ZnRuBa₂N in P4/mmm was studied in HSE06 hybrid DFT, where its calculated E_g equals 0.00 eV.

Li₃AsSSe₃ in Cc was studied in r2SCAN meta-GGA, where its formation enthalpy equals -0.74 eV atom⁻¹.

C₂₄H₁₅BiF₆O₈S₈ in P1̄ was studied in SevenNet-l3i5+D3(BJ) (machine-learned potential), where its B_0 equals 13 GPa.

Within r2SCAN meta-GGA, Ti₆O in P3̄1m (-1.2% (112̄0) biaxial strain) is found to have a strain perpendicular to the (112̄0) plane of 1.038 %.

Ge₆Si₅C₃ in Cm (under an applied pressure of 8 GPa) was studied in r2SCAN meta-GGA, where its electronic DOS in a window of about ±0.4 eV centered on the Fermi energy equals 0.059 states/eV per atom.

Within DFT-LDA, MoNb₅ in Cmmm is found to have an electronic DOS in a window of about ±0.2 eV centered on the Fermi energy of 1.279 states/eV per atom.

Within WC, TaCr₃Cu₂S₈ in R3̄m (remark: not the ground state) is found to have an electronic DOS in a window of about ±0.4 eV centered on the Fermi energy of 0.293 states/eV per atom, an electron spin polarization in an energy window around E_F of 41.21 % and a max. atomic spin moment m_s of 2.762 μB.

Within r²SCAN+SOC, ordered Zr₀.₂₅Ti₀.₇₅S₂ in P2/m is found to have a calculated E_g of 0.30 eV.

Within r²SCAN+D3(BJ), SnHfSe₄ in P3̄m1 (+1% (0001) biaxial strain) is found to have a strain perpendicular to the (0001) plane of -0.565 %.

ScBi (scandium monobismuthide) in R3̄m (constrained to the AmBi lattice) was studied in HISS, where its calculated E_g equals 0.00 eV.

MgHgS2 in P3m1 was studied in HSE06 hybrid DFT, where its CBM effective mass equals 0.16 mₑ.

Au₂Ni₅FeN₂ in I4/mmm was studied in HSE06 hybrid DFT, where its max. atomic spin moment m_s equals 3.252 μB.